Computed values

compound & functional & remark & shortest distance to an Rh atom at the transition state of the lowest-barrier hop [Å] & adatom height at the transition state of the easiest hop, relative to the clean surface's outermost atom [Å] & Bader charge at the transition state for the most favourable hop [e] & absolute Hirshfeld spin moment of the adatom at the saddle point of the easiest hop [μB] \\
\hline
Zn/Rh(100) (single adatom) & r²SCAN+rVV10 & the program warned about an electronic state & 2.42 & 1.98 & 0.32 & 0.00 \\